[r2SCAN on PBEsol geometries] Re2Al [I4/mmm], antisite disorder, long-range order parameter 0.74, where 1 is ordered and 0 random (remark: a cell changed shape, which a film might not allow): density of states at the Fermi level = 0.46 states/(eV atom), energy above the perfect crystal = 0.137 eV/atom